First-principles data

perovskite barium stannate by r²SCAN → calculated band gap 1.56 eV; vs measured: band gap 3.1 eV (perovskite)
K3HgCl3 (space group Pm-3m) by GW (G₀W₀@HSE06) → calculated band gap 5.96 eV
monoclinic Li2Fe4O7 (space group P21) by HSE → calculated band gap 3.49 eV
trigonal LiYSe2 (space group P3m1), start: r²SCAN by GW (G₀W₀@r2SCAN) → calculated band gap 3.74 eV